DFT results

HSEsol+SOC predicts that the HgS(110) surface in No. 136 (12.7 Å film) has a calculated min. direct gap of 1.218 eV. Experimentally, bulk HgS (α (cinnabar, hexagonal), P3121) has a band gap of 2.0 eV.
HSE03 predicts that the (010) surface of Cu2CdGeS3Se in Cm (11.7 Å film) has a calculated min. direct gap of 1.815 eV.
HSE06 gives the Na₄BaAs₂(11-20) surface in No. 166 (12.5 Å film) a calculated min. direct gap of 0.921 eV.
HSE06@PBE gives the (010) surface of Al2GaP2As in Imm2 (5.9 Å film) a calculated min. direct gap of 1.288 eV.
PBEsol predicts that the RbTlO(010) surface in No. 12 (11.0 Å film) has a calculated min. direct gap of 1.350 eV.
HISS gives the ilmenite-type ZnSiO₃(11-20) surface (9.5 Å film) a calculated min. direct gap of 5.780 eV.
r2SCAN gives the Cs₂SnCl₆(10-10) surface in No. 164 (6.2 Å film) a calculated min. direct gap of 3.436 eV. As measured, bulk Cs2SnCl6 (vacancy-ordered double perovskite, Fm-3m) has a band gap of 3.9 eV.
HSE06 gives the MgPb₆S₇(100) surface in No. 12 (12.9 Å film) a calculated min. direct gap of 2.056 eV.